When Li5RuO4 (space group C2/m) is calculated with r²SCAN, the magnetic moment is 0.30 μB per atom.
We ran GGA-PBEsol on a (0001) film of Ba2NiF6 (about 9 Å thick (on the ordered crystal's own axes)) and found that its magnetic moment is 0.22 μB per atom.
We ran GGA-PBEsol on the (010) facet of MnAl2 (space group Fddd) (9.8 Å thick film) and found that its magnetic moment is 0.58 μB per atom.
We ran GGA-PBEsol on the (10-10) surface of TaRuCo (space group P63/mmc) (7.3 Å film) and found that its magnetic moment is 0.15 μB per atom.
When the (110) facet of CrMn2C (space group Cmcm) (5.1 Å thick film) is calculated with GGA-PBEsol (remark: doubtful), the magnetic moment is 0.73 μB per atom.
We ran r²SCAN on the (001) facet of Pt5Ni7 (space group C2/m) (16.4 Å thick film) and found that its magnetic moment is 0.67 μB per atom.
When URhSn (space group P-62m) is calculated with r²SCAN, the magnetic moment is 0.78 μB per atom.
When a film, in (0001) orientation, of Ir4Co (slab thickness ca. 11 Å, Miller indices {111} in the underlying cubic lattice, Rh substitution at the outermost Ir positions) is calculated with GGA-PBEsol, the magnetic moment is 0.36 μB per atom.
When BaSrZrMnO6 (space group F-43m) is calculated with LDA+U (remark: not the ground state), the magnetic moment is 0.30 μB per atom.
We ran GGA-PBEsol on VNi5As (space group P4/mmm) and found that its magnetic moment is 0.12 μB per atom.
We ran r²SCAN on the (11-20) facet of TaCrGaC (space group P-3m1) (4.5 Å thick film) (remark: doubtful: the cell's symmetry or starting geometry may have kept it from a lower structure) and found that its magnetic moment is 0.19 μB per atom.
We ran r²SCAN on the (100) surface of CeAgAs2 (space group P4/nmm) (4.0 Å film) and found that its magnetic moment is 0.16 μB per atom.